DFT results

Task: estimate the rev-vdW-DF2 result for CsNaS in P63/mmc, hexagonal.
Answer: mass per unit volume 3.28 g/cc and energy relative to competing phases 72 meV/atom

Task: estimate the r²SCAN+rVV10 result for KGa2AsS2 in P-4m2, tetragonal.
Answer: mass per unit volume 3.85 g/cc, energy relative to competing phases 77 meV/atom and atomisation energy per atom 3.60 eV per atom

Q: What does r²SCAN+U give for Mg2MnGeO6 in R3, rhombohedral?
A: The magnetic moment is 0.30 μB per atom.

Q: What does DFT (r2SCAN) give for Zr3CuBe5 in P-62m, hexagonal?
A: The magnetic moment is 0.00 μB per atom.

Task: estimate the r²SCAN+rVV10 result for a BaSnAs2(110) slab in I4/mcm, tetragonal.
Answer: VBM depth below vacuum 2.25 eV

Task: estimate the DFT (r2SCAN) result for Mg2NCl in R-3m, rhombohedral.
Answer: volume 13.9 Å³ per atom

Q: What does DD-r²SCANH with spin-orbit coupling give for CaLu2ZrSeS5 in P1, triclinic?
A: The calculated E_gap is 2.62 eV.

Q: What does the study of a defect (r²SCAN, against HSE06's band edges, with one trapped carrier's self-interaction removed) give for Be on Bi's site in BiGeSbO6 in P312?
A: The mid-gap defect formation energy in the most favourable chemical-potential limit is 2.13 eV.

Task: estimate the DFT (r2SCAN) result for BaEr3Co7Si7 in P4/nmm, tetragonal (remark: 4f moments left out).
Answer: magnetic moment 0.00 μB per atom

Task: estimate the r²SCAN+rVV10 result for K8Ag8Mg8HfSn7O32 in P1, triclinic.
Answer: heat of formation -1.95 eV per atom

Task: estimate the DFT (r2SCAN) result for Pd15Se2 in Pmmm, orthorhombic.
Answer: heat of formation -0.05 eV per atom

Task: estimate the r²SCANh result for KCuU2V2O12 in P21/c, monoclinic.
Answer: calculated minimum direct energy gap 2.44 eV and mass per unit volume 4.45 g/cc

Task: estimate the DFT (r2SCAN) result for Sc3Zr5N8 in R-3m.
Answer: heat of formation -2.06 eV per atom

Task: estimate the DFT (r2SCAN) result for Tl2Sc4Zr6N9 in P-3m1.
Answer: magnetic moment 0.00 μB per atom

Task: estimate the DFT (r2SCAN) result for WTcIr2 in Ama2, orthorhombic.
Answer: mass per unit volume 19.11 g/cc, energy relative to competing phases 57 meV/atom, atomisation energy per atom 7.44 eV per atom and N(E_F) 0.49 per eV per atom

Q: What does DFT (r2SCAN) give for HfB2O5 in P3121, trigonal?
A: The heat of formation is -2.91 eV per atom.

Q: What does hybrid DFT (HSE06) give for Li8Ge2TeSe7 in Pm?
A: The calculated minimum direct energy gap is 2.67 eV and the calculated E_gap with SO coupling is 2.54 eV.

Task: estimate the DFT (r2SCAN) result for H_{i} in Tb2MgNi2 in P4/mbm, tetragonal (remark: 4f moments left out).
Answer: binding energy of an extra hydrogen atom to the host lattice 0.57 eV, volume occupied by a single inserted H atom -1.4 Å³ and change in the cell's net magnetic moment due to a single hydrogen interstitial 0.00 μ_B

Task: estimate the r²SCAN+rVV10 result for Sr2HfSe4 in Pbam.
Answer: heat of formation -1.99 eV per atom

Q: What does DFT (r2SCAN) give for Li3Zn2Be2Al3S10 in I-42d, tetragonal?
A: The mass per unit volume is 2.58 g/cc, the energy relative to competing phases is 24 meV/atom and the atomisation energy per atom is 4.07 eV per atom.

Task: estimate the DFT (LDA) result for Zr5In7Ga5Sn3 in F222.
Answer: modulus of elasticity in shear 68 GPa and elastic modulus 168 GPa

Q: What does hybrid DFT (HSE06) give for Ga2Mo3O12 in R-3, rhombohedral?
A: The calculated E_gap is 5.13 eV.

Task: estimate the DFT (r2SCAN) result for Pd4Sn in I4/m, tetragonal.
Answer: heat of formation -0.41 eV per atom

Task: estimate the DFT (r2SCAN) result for Mg2InN in Pmmn, orthorhombic.
Answer: volume 16.6 Å³ per atom